Ni3AgCuGa3 (Pmm2), at 12 GPa; r2SCAN meta-GGA; electronic density of states near the Fermi level (within about 0.2 eV): 0.434 states/eV per atom
PtBaGe2 (R-3m); r²SCAN+rVV10; electronic density of states near the Fermi level (within about 0.2 eV): 0.349 states/eV per atom; avg. Fermi velocity v_F: 6.414 10⁵ m/s
ZrTiVTe6 (Cm); rVV10 (remark: not the ground state); electronic density of states near the Fermi level (within about 0.2 eV): 0.614 states/eV per atom; degree of spin polarisation around E_F: 53.80 %; maximum spin magnetic moment on a single atom: 1.565 μB
TiSc3O (Pm-3m), in the unit cell of Sc3SnO; DFT (PBEsol); electronic density of states near the Fermi level (within about 0.2 eV): 1.301 states/eV per atom; degree of spin polarisation around E_F: -8.27 %
PtW3 (Pm-3n), in the unit cell of Nb3Pt; DFT (PBEsol); electronic density of states near the Fermi level (within about 0.2 eV): 0.998 states/eV per atom; Hill-averaged shear modulus G_H: 80.35 GPa; isotropic Young's modulus in the Voigt–Reuss–Hill (VRH) scheme: 214.7 GPa; elastic stiffness constant C11: 441.0 GPa; elastic stiffness constant C12: 107.2 GPa; elastic stiffness constant C44: 46.88 GPa
B2 FeCo, under biaxial strain of +3% in the (110) plane; HSEsol; electronic density of states near the Fermi level (within about 0.2 eV): 0.151 states/eV per atom; degree of spin polarisation around E_F: 54.07 %; maximum spin magnetic moment on a single atom: 3.313 μB; vs measured: unstrained FeCo (Pm-3m): ordered moment = 2.9 μB (for Fe)
Sr4Au3Sb (I4/mmm), -2% biaxial strain in the (001) plane; mTASK; electronic density of states near the Fermi level (within about 0.2 eV): 0.480 states/eV per atom
Cd3Pb2SeTe4 (I4mm), under 6 GPa pressure; vdW-DF2; electronic density of states near the Fermi level (within about 0.2 eV): 0.200 states/eV per atom